* zincblende indium monophosphide (F-43m), C on the P site complexed with a P vacancy: HSE06 total magnetic moment in charge state +2 0 μB, total magnetic moment in charge state 0 0 μB
* monoclinic zirconium(IV) oxide (P21/c), Ta on the Zr site complexed with a Zr vacancy: HSE06 total magnetic moment in charge state -3 0 μB
* diamond-cubic germanium, Bi at a substitutional site complexed with Bi at a substitutional site: HSE06 total magnetic moment in charge state +2 0 μB, total magnetic moment in charge state 0 0 μB
* InGaZnO4 (P2/m), Li on Zn's site next to Mg on Zn's site, an ordered alloy: HSE06 total magnetic moment in charge state +1 2 μB, total magnetic moment in charge state 0 1 μB, total magnetic moment in charge state -1 0 μB
* monoclinic gallium sesquioxide, Ga vacancy: HSE06 (remark: v_Ga(+2) can rearrange into a lower defect; the host may rearrange around v_Ga(+2); v_Ga can rearrange into a lower defect; another spin is within 0.1 eV) total magnetic moment in charge state +2 3 μB
* monoclinic HfO2 (P21/c), Ta on Hf's site next to interstitial H: HSE06 total magnetic moment in charge state +2 0 μB, total magnetic moment in charge state 0 0 μB, total magnetic moment in charge state -1 1 μB, total magnetic moment in charge state -2 2 μB
* ordered Hf0.5Zr0.5O2 (Pc), La on the Hf site complexed with W on the Hf site, chemically ordered alloy: HSE06 (remark: some electrons of La_Hf–W_Hf(-5) may be the host's own; La_Hf–W_Hf(-5) may not be converged) total magnetic moment in charge state -5 0 μB
* α-quartz germanium(IV) oxide, B on the Ge site: HSE06 (remark: the host may rearrange around B_Ge(+1)) total magnetic moment in charge state +1 2 μB
* 4H-SiC (P63mc), O on C's site next to Si on C's site: HSE06 total magnetic moment in charge state +2 0 μB, total magnetic moment in charge state 0 0 μB
* zircon-type hafnium(IV) silicate, La on the Hf site complexed with antisite Si on the Hf sublattice: HSE06 (remark: the host may rearrange around La_Hf–Si_Hf(+1)) total magnetic moment in charge state +1 2 μB
* alpha-aluminum(III) oxide (R-3c), Mg on the Al site: HSE06 total magnetic moment in charge state +1 2 μB, total magnetic moment in charge state 0 1 μB, total magnetic moment in charge state -1 0 μB
* wurtzite GaN (P63mc), Mg on Ga's site next to Zn on Ga's site: HSE06 total magnetic moment in charge state 0 2 μB, total magnetic moment in charge state -1 1 μB, total magnetic moment in charge state -2 0 μB